Compound  Case  Method  Remark  Result
clean Y2O3(111) (bixbyite, space group Ia-3)  C atom (in C2H5S; bonded to 2 H, C and S) of reacted EtSH (split into C2H5S (on Y) and H (on O)), areal coverage of 0.52 per square nanometer  r2SCAN+rVV10  other products may be lower  bonded C–H distance 1.09 Å; d_C-C 1.52 Å; bonded C–S distance 1.83 Å; Δz above the uppermost heavy atom of the adsorbate-free surface 2.7 Å
amorphous Ga-Zn oxide (Ga:Zn = 1:1)  O atom (bonded to 1 Ga and 2 Zn; 2.89 Å from the defect) at an O vacancy with one H 2.2 Å away (charge -1; as H on metal; the missing O was bonded to 2 Ga and 2 Zn; the metals nearest to the vacant site are Ga at 1.4 Å, Ga at 1.6 Å, Zn at 2.1 Å, Zn at 2.6 Å and Zn at 2.7 Å)  r2SCAN meta-GGA  not checked against measurements; a learned potential made the glass; metals trap two of the electrons; without the cell's charged background, about 0.2 eV higher per unit of positive charge; with the core hole its sign may differ  initial-state chemical shift of the O 1s binding energy from its mean in the defect-free film -0.50 eV; initial-state ΔBE(O 1s) vs. the same atom without the defect -0.09 eV
a-La2O3/a-SiO2 interface with a nearby oxygen vacancy  5.9 Å into the amorphous SiO2 from interface 1, total charge +1, reaction: Si-H-Si → Si-Si + H on a nearby anion  HISS  one path at one site in one model; not checked against measurements  Ea (forward) 2.57 eV
indium zinc oxide (amorphous, 2 In per 1 Zn)  O atom (bonded to 3 In; 3.65 Å from the defect) at an O vacancy holding one H (charge -1; as H on metal; the missing O was bonded to 3 In and 1 Zn; nearest metals In at 1.9 Å, In at 2.1 Å, In at 2.6 Å, Zn at 2.7 Å and In at 2.9 Å)  LAK on r2SCAN geometries  such values missed their lab check; a learned potential made the glass; it may ionize in a larger cell; metals trap two of the electrons, and in HSE06 such forms are almost never as stable as charge +1  C_Q(¹⁷O) 4.26 MHz
hexagonal La2O3  complex formed by Ge at the La position and N at the O position, charge +1, spin 1/2, on the O site with 4 La at a mean 2.39 Å, about C1 symmetry, nucleus: La with 6 O at 2.33 to 2.64 Å and 1 N at 3.26 Å, 3.26 Å from the atom with the most spin  PBEsol on HSE06 geometries  this charge is never the stable one; the isotropic part lacks core polarization  A_iso(¹³⁹La) -6.85 MHz; anisotropic HF constant b of ¹³⁹La (defined by A∥ = a + 2b) 0.69 MHz
GaP  complex formed by a missing P atom and an interstitial H atom, charge +2, C3v symmetry, atom: the defect's H, with 1 Ga as neighbours  r2SCAN meta-GGA  -  on-site force constant along the stiffest axis (all other atoms fixed) 8.81 eV/Å²; middle eigenvalue of the on-site force-constant matrix with all other atoms held fixed 1.05 eV/Å²; self-force constant along the softest principal axis with the rest of the lattice frozen 1.04 eV/Å²; harmonic ZPE(H) − ZPE(D) 47 meV
gaseous Al2Me6  name: trimethylaluminium dimer  binary-encounter-Bethe (BEB) theory on G0W0 levels//ωB97X-D3(BJ)  not checked against measurements  electron-impact total ionization cross section (TICS) at 70 eV 26.0 Å²; electron-impact total ionization cross section (TICS) at 100 eV 24.7 Å²; electron-impact total ionization cross section (TICS) at 200 eV 18.9 Å²; electron-impact total ionization cross section (TICS) at 500 eV 10.8 Å²; electron-impact total ionization cross section (TICS) at 1000 eV 6.46 Å²
Ge  substitutional Te atom, with 1 × 10²⁰ cm⁻³ of charge-neutral defects  PBEsol (partly with r2SCAN force constants) + T-matrix and Boltzmann transport  the same calculation in r2SCAN missed its lab check; from a small supercell, whose images affect the defect strongly; the host's gap nearly or wholly closes in this functional; the force constants are rough  mean phonon scattering rate at 0.5 THz due solely to defect-induced IFC changes 0.068 ns⁻¹; mean phonon scattering rate at 1 THz due solely to defect-induced IFC changes 1.2 ns⁻¹; mean phonon scattering rate at 1.5 THz due solely to defect-induced IFC changes 11 ns⁻¹; mean phonon scattering rate at 2 THz due solely to defect-induced IFC changes 40 ns⁻¹; mean phonon scattering rate at 3 THz due solely to defect-induced IFC changes 26 ns⁻¹; mean phonon scattering rate at 4 THz due solely to defect-induced IFC changes 8.9 ns⁻¹
unsupported (001) slab of rutile TiO2 (space group P42/mnm) containing 10 cation layers  p(2×2), 2 × (3 O → 2 N) per face per 84 Å² cell  r2SCAN+rVV10  not checked against measurements; the k-mesh can miss a band edge  electron affinity χ referenced to the bulk CBM on the side with the higher vacuum level 4.10 eV; EA (bulk band edge, lower-vacuum-level surface) 3.68 eV
the reaction SiI2OH* → SiIOH* + I* on Mo/Si-terminated tetragonal MoSi2(110)  -  rev-vdW-DF2  not checked against measurements  reaction energy with each species adsorbed separately 0.12 eV
F-43m CdTe host with sodium incorporated at 1.56% of the cadmium lattice positions (2.3×10²⁰ cm⁻³)  neutral dopants in a periodic supercell, lattice constants fixed at the undoped r2SCAN+rVV10 values, without SOC  r2SCAN meta-GGA  not checked against measurements  host-core-aligned shift of the valence band maximum (VBM) with doping 0.029 eV; spectral weight PKm(k) of the valence band edge state 96 %; Na contribution to the valence band maximum 0.1 %; doping-induced conduction band edge shift (aligned at the host cores) 0.046 eV; fraction of spectral weight preserved at the conduction band edge 98 %; percentage contribution of sodium to the conduction band minimum (CBM) 0.1 %
fluorinated w-ZnO(10-10), 11.9 F nm⁻²  surface F atom (bonded to Zn, and to Hf of the adsorbate; 0.3 Å below the adsorbate-free surface's top heavy atom) beside intact adsorbed HfCl4, areal coverage of 0.75 per square nanometer  HSE06 ΔSCF on r2SCAN+rVV10 geometries  its lab check passed, but had no case like this; the surface is metastable, as it has a lower form; at best metastable, as a reacted form is lower; a bond of the surface opens  F 1s BE (vs. E_vac of the adsorbate-free surface, one-point calibration to experiment) 692.14 eV